Computed values

| formula | case | theory | remark | result |
|---|---|---|---|---|
| adsorbate-free Ru (0001) facet | O atom (bonded to C and Hf, and to Ru of the surface; one of 3 alike) of intact adsorbed Hf(OtBu)4, adsorbed at a surface density of 0.63 × 10¹⁴ per cm² | r2SCAN+rVV10 | - | O-C bond distance 1.44 Å; O-Hf bond distance 2.17 Å; O–Ru(surf) bond length 2.19 Å; perpendicular height above the outermost heavy atom of the adsorbate-free substrate 2.3 Å |
| adsorbate-free Rh (111) facet | O atom (bonded to C and Ti) of intact adsorbed Ti(OMe)4, adsorbed at a surface density of 1.01 × 10¹⁴ per cm² | r2SCAN+rVV10 | - | O-C bond distance 1.41 Å; O-Ti bond distance 1.81 Å; perpendicular height above the outermost heavy atom of the adsorbate-free substrate 3.5 Å |
| bare (010) face of beta-Ga₂O₃ | O atom (bonded to C, and to 2 Ga of the surface) of intact adsorbed acetic acid, adsorbed at a surface density of 0.73 × 10¹⁴ per cm² | r2SCAN+rVV10 | the surface is metastable, as it has a lower form; at best metastable, as a reacted form is lower; a bond of the surface opens | O-C bond distance 1.42 Å; shortest O–Ga_surf bond distance 1.86 Å; maximum O–Ga bond distance to the substrate 2.27 Å; perpendicular height above the outermost heavy atom of the adsorbate-free substrate 0.1 Å |
| low-cristobalite SiO₂ (101) facet terminated by single silanols at 4.9/nm² | O atom (bonded to C and Al) of intact adsorbed Al(OEt)3, adsorbed at a surface density of 0.61 × 10¹⁴ per cm² | r2SCAN+rVV10 | - | O-C bond distance 1.40 Å; O-Al bond distance 1.69 Å; perpendicular height above the outermost heavy atom of the adsorbate-free substrate 2.9 Å |
| bare β-Si3N4(10-10) | O atom (bonded to C) of intact adsorbed CO, coverage 0.76 per nm² | r2SCAN+rVV10 | a bond of the surface opens | O-C bond distance 1.19 Å; perpendicular height above the outermost heavy atom of the adsorbate-free substrate 1.9 Å |
| (0001)-oriented wurtzite-phase ZnO, surface-hydroxylated to 5.6 bridging OH groups/nm² | O atom (bonded to C, and to Zn of the surface; accepting an H bond from O; one of 2 alike) of intact adsorbed CO2, adsorbed at a surface density of 0.92 × 10¹⁴ per cm² | r2SCAN+rVV10 | the slab has an unscreened polarization field; a bond of the surface opens | O-C bond distance 1.28 Å; O–Zn(surf) bond length 2.01 Å; d(H···A) of the H-bond accepted from O 2.10 Å; perpendicular height above the outermost heavy atom of the adsorbate-free substrate 0.6 Å |
| adsorbate-free Ta (110) facet | O atom (in C5H12AlO; bonded to C and Al, and to 2 Ta of the surface) of reacted AlMe2(OiPr) (split into C5H12AlO (on Ta) and H (on Ta)), adsorbed at a surface density of 0.81 × 10¹⁴ per cm² | r2SCAN+rVV10 | other products may be lower | O-C bond distance 1.48 Å; O-Al bond distance 1.90 Å; shortest O–Ta_surf bond distance 2.24 Å; maximum O–Ta bond distance to the substrate 2.44 Å; perpendicular height above the outermost heavy atom of the adsorbate-free substrate 1.9 Å |
| adsorbate-free Mo (110) facet | O atom (bonded to C, and to 2 Mo of the surface) of intact adsorbed HCHO, adsorbed at a surface density of 0.89 × 10¹⁴ per cm² | r2SCAN+rVV10 | - | O-C bond distance 1.43 Å; shortest O–Mo_surf bond distance 2.07 Å; maximum O–Mo bond distance to the substrate 2.20 Å; perpendicular height above the outermost heavy atom of the adsorbate-free substrate 1.7 Å |
| bare Ge(100), with buckled dimers (p(2×2)) | O atom (in CH3O; bonded to C, and to Ge of the surface) of the adsorbed product of the step MeOH → OMe* + H* (MeOH dissociates at a bond to H), coverage 0.78 per nm² | r2SCAN+rVV10 | the product may have lower forms | O-C bond distance 1.42 Å; O–Ge(surf) bond length 1.79 Å; perpendicular height above the outermost heavy atom of the adsorbate-free substrate 1.2 Å |
| hydroxylated α-Al2O3(0001), with 15.3 bridging OH per nm² | O atom (in C4H10AlO2; bonded to C and Al; one of 2 alike) of the adsorbed product of the step O-AlMe(OiPr)* + H2O2 → O-Al(OMe)(OiPr)* + H2O (earlier: AlMe2(OiPr) monomer binds at O-H and loses Me as CH4), coverage 0.73 per nm² | r2SCAN+rVV10 | the product may have lower forms | O-C bond distance 1.39 Å; O-Al bond distance 1.72 Å; perpendicular height above the outermost heavy atom of the adsorbate-free substrate 2.6 Å |
| OH-terminated m-HfO₂(1̄11) (terminal OH: 2.3 nm⁻², bridging OH: 2.3 nm⁻²) | O atom (bonded to C) of intact adsorbed RuCpEt(CO)2, adsorbed at a surface density of 0.76 × 10¹⁴ per cm² | r2SCAN+rVV10 | - | O-C bond distance 1.15 Å; perpendicular height above the outermost heavy atom of the adsorbate-free substrate 4.0 Å |
| adsorbate-free W (110) facet | O atom (bonded to C and Si, and to 2 W of the surface) of intact adsorbed Si(OEt)4, adsorbed at a surface density of 0.88 × 10¹⁴ per cm² | r2SCAN+rVV10 | partly dissociated, with a bond stretched by over 18%; at best metastable, as a reacted form is lower | O-C bond distance 1.45 Å; O-Si bond distance 1.99 Å; shortest O–W_surf bond distance 2.24 Å; maximum O–W bond distance to the substrate 2.32 Å; perpendicular height above the outermost heavy atom of the adsorbate-free substrate 1.9 Å |
| bare Si0.5Ge0.5(100), with buckled dimers (p(2×2)) | O atom (bonded to C) of intact adsorbed CO2, coverage 0.82 per nm² | r2SCAN+rVV10 | one random arrangement of the alloy | O-C bond distance 1.18 Å; perpendicular height above the outermost heavy atom of the adsorbate-free substrate 2.5 Å |
| TiN(100) (clean surface) | O atom (in C6H5CoO; bonded to C, and to Ti of the surface) of the adsorbed product of the step CoCp(CO)2 → Co(C5H5)(CO)* + CO*, adsorbed at a surface density of 0.86 × 10¹⁴ per cm² | r2SCAN+rVV10 | the product may have lower forms | O-C bond distance 1.21 Å; O–Ti(surf) bond length 2.19 Å; perpendicular height above the outermost heavy atom of the adsorbate-free substrate 2.1 Å |